First-principles data

a Ge dangling bond (backed by three Ge) near the interface of GeO2 on Ge(111), 0.8 Å into the Ge from interface 2 | DFT-r2SCAN (remark: one site in one model; shallow levels aren't counted) | charge state stable for all Fermi levels in the Ge band gap -1 e